Calculated properties

| compound | symmetry | theory | E(VB) − E(VB−1) [eV] |
|---|---|---|---|
| Sm2Mo4O15 | P-1 | DFT-r2SCAN | 0.00 |
| trigonal LiBaBiCl<sub>6</sub> | P312 | r2SCAN+rVV10 | 0.55 |
| trigonal K<sub>3</sub>PaSi<sub>2</sub>O<sub>8</sub> | P-3m1 | DFT-r2SCAN | 0.00 |
| triclinic TlPb<sub>2</sub>AlF<sub>8</sub> | P-1 | DFT-r2SCAN | 0.02 |